| crystal | space group | system | theory | result |
|---|---|---|---|---|
| CaDy₂Ta₂WN₆(0 1 0) surface | Pnma | - | r2SCAN | surface formation energy 1.78 J m⁻² |
| LaThSbS | R3m | - | Meep, on r2SCAN | wire-grid polarizer extinction ratio at 193 nm 26.7 dB; WGP transmittance at 193 nm 28 % |
| Sr2LaGe3O9 | P-3m1 | - | r2SCAN+rVV10 | K_0 189 GPa |
| Zr2Mo2C3 | C2/m | spin-orbit: if heavy | r2SCAN | logarithmic moment ω_log of the Eliashberg spectral function at the r2SCAN level, after any spin-orbit correction 27.9 meV; clean-limit λ_L (r2SCAN, SOC-corrected where applicable) 60 nm; coherence length ξ of the defect-free superconductor from r2SCAN, with any correction for spin-orbit interaction 209 nm; superconducting gap variation across the Fermi surface (r2SCAN, SOC-corrected where applicable) 38 %; λ⟨ω²⟩ (r2SCAN, with any SOC correction) 834 meV² |
| cinnabar-type HgSe | P3221 | temperature: 300 | derived from AMSET without the carriers' screening of phonons (r2SCAN's bands fitted to HSE06's, with spin-orbit coupling), and from the phonons' Boltzmann equation (r2SCAN+rVV10) | peak n-type ZT at 600 K with the lattice thermal conductivity scaled from 300 K 0.69 |
| LiSr₄Mg₇ON₇ | P3m1 | - | r2SCAN with the gap of HSE06, with independent particles | imaginary refractive index k of the film at 193 nm 1.24; film RI at 193 nm 2.18 |
| α-silver antimony sulfide(1 1 0) surface | C2/c | - | r2SCAN+rVV10 | surface formation energy 0.46 J m⁻² |
| Ir3Ge2 | Pnma | - | r2SCAN | ΔH_f -0.09 eV atom⁻¹ |